Computed values

According to r²SCAN+D3(BJ), monoclinic HfTa2Te6 in C2/m has a lattice constant a of 15.02 Å, a lattice constant b of 3.765 Å, a lattice constant c of 9.503 Å, a density of 8.608 g/cm³, a mean distance to the nearest neighbour of 2.794 Å and a β of the conventional cell of 110.3 °.
At the PET-MAD-S 1.6 (machine-learned potential) level, zinc-blende gallium antimonide in F-43m shows a volume of 28.9 Å³/atom.
According to PBEsol, cubic ZrFeRh4 in F-43m has a volume of 15.2 Å³/atom.
According to r²SCAN+SOC, cubic LaZr in Pm-3m has a volume of 28.4 Å³/atom.
At the PBEsol level, Cr3CP in Cmcm (remark: doubtful) shows a net magnetic moment of 0.10 μB/atom.
According to HSE06, rhombohedral Ba6MoWO12 in R-3 (biaxially strained by -1% in the (10-10) plane) has a volume of 18.1 Å³/atom.
According to r2SCAN, CsHgN3O6 in R3 (-3% biaxial strain in the (0001) plane) (remark: doubtful) has a hole mass (harmonic mean over directions) of 1.317 m_e.
According to r²SCAN+SOC, KTiCl3 in P63/mmc (remark: doubtful) has a net magnetic moment of 0.23 μB/atom.
At the PBEsol level, trigonal TaNb2MoCo8 in P3m1 (under 5 GPa pressure) shows a density of states within about 0.4 eV of the Fermi level of 1.471 states/eV per atom, a spin polarisation near the Fermi level of -3.15 % and a largest spin moment on one atom of 0.283 μB.
At the r2SCAN level, trigonal CdMg7O8 in P3m1 shows a density of 3.460 g/cm³, a mean distance to the nearest neighbour of 1.982 Å, a lattice constant a of 3.301 Å, a lattice constant c of 20.88 Å and a mean distance from the Mg site to its 4 nearest neighbours of 1.981 Å.
According to PBEsol, orthorhombic Ca3SnF2 in Cmcm (under 1 GPa pressure) (remark: doubtful) has a hole mass (harmonic mean over directions) of 0.970 m_e.
According to r²SCAN+D3(BJ), monoclinic C5H4N2O2 in P21/m (under 2 GPa pressure) has a longest distance from O to its first shell of neighbours of 1.221 Å and a change in volume of -9.050 %.